First-principles data

r2SCAN meta-GGA run on CsRbH2Br4 in I422 finished: static dielectric constant = 7.7
HSE12s run on Pd3CuIn2 in P4/mmm finished: lowest optical phonon at the zone centre (negative if imaginary) = 74.50 cm⁻¹